Within hybrid DFT (HSE06), Ge on Si's site next to interstitial Co in diamond cubic Si in Fd-3m (charge +1, spin 1, about C2v symmetry, nucleus: Si with 4 Si at 2.36 to 2.39 Å and 1 Co at 2.73 Å, 2.73 Å from the atom with the most spin) (remark: the isotropic part lacks core polarization) is found to have a ²⁹Si HFC A_xx (principal value of smallest magnitude) of -5.84 MHz, a ²⁹Si hyperfine parameter A_2 (principal values ordered by magnitude) of -7.23 MHz and a largest-magnitude principal component of A(²⁹Si) of -8.49 MHz.
Within PBEsol (partly with r²SCAN force constants) + T-matrix and Boltzmann transport, C-site Ge in beta-silicon carbide (electrically neutral) (remark: the same calculation in r2SCAN missed its lab check; may not be converged in the phonon mesh) is found to have a κ_L at 300 K with 1 × 10¹⁷ defects/cm³ of 479 W m⁻¹ K⁻¹, a κ_L at 300 K with 1 × 10¹⁸ defects/cm³ of 455 W m⁻¹ K⁻¹, a κ_L at 300 K with 1 × 10¹⁹ defects/cm³ of 362 W m⁻¹ K⁻¹ and a lattice thermal conductivity at 300 K for a defect concentration of 1 × 10²⁰ cm⁻³ of 200 W m⁻¹ K⁻¹.
(cyclopentadienyl)tris(dimethylamido)hafnium adsorbed on a full inhibitor layer of (dimethylamino)trimethylsilane (bound by SiMe3(NMe2) + H* → SiC3H9* + C2H7N; 2.5 per nm²) on amorphous HfO2 with 6.7 OH per nm² (1.19 nm² cell, gas at 10 Pa) was studied in transition-state theory on HSE06-D3(BJ)//r²SCAN+rVV10 (remark: not checked against measurements; one patch of a glass that a learned potential made; with estimated vibrations), where its log10(θ) at adsorption-desorption equilibrium for the intact molecule, 250 °C, reactions ignored equals -6.9.
Within r²SCAN+rVV10, one Li atom on freestanding graphene with a single C vacancy surrounded by 3 substitutional N atoms in place of its rim atoms (adatom at its binding site) is found to have a net Bader charge of Li of 0.88 e, a site-projected moment of Li (Hirshfeld scheme) of 0.00 μB, a total magnetic moment of 0 μB and a closest Li–N distance of 1.82 Å.
Within r²SCAN+rVV10//rev-vdW-DF2, CCO(ads) → C2(ads) + O(ads) on the Ni(111) surface (remark: not checked against measurements) is found to have a reaction energy for separately adsorbed reactants and products of 0.28 eV.
Within B3LYP-D4/C-PCM, the first transition state in the aqueous oxidation of the Si-Si bond of SiH-Si at a corner of a ten-atom cage cut from silicon and capped with H, as on a (111) face (a cluster model of silicon) by HO2⁻ (3 further explicit waters, etchant at 1 mol/L, multistep oxidation; at this point: Si-O forms) is found to have an interatomic distance r(Si-Si) for the bond to the departing group of 2.345 Å and a modulus of the imaginary frequency ω_i of 71 cm^-1.
SrIn4 in C2/m (r2SCAN-relaxed structure, b < c < a) was studied in r²SCAN + SOC, where its Fermi velocity averaged over the Fermi surface equals 7.53 ×10⁵ m/s.
Within HSE06 on r²SCAN geometries, an O atom (bonded to 1 In and 2 Ga; 2.89 Å from the defect) at an O vacancy (charge +2; the missing O was bonded to 1 In and 2 Ga; nearest metals Ga at 2.1 Å, In at 2.4 Å, Ga at 2.6 Å, In at 3.3 Å and In at 3.3 Å) in indium gallium oxide (amorphous, 2 In per 1 Ga) (remark: such values missed their lab check; a learned potential made the glass; the sign means little, as η is near 1) is found to have a C_Q (e²qQ/h) of ¹⁷O of 4.68 MHz.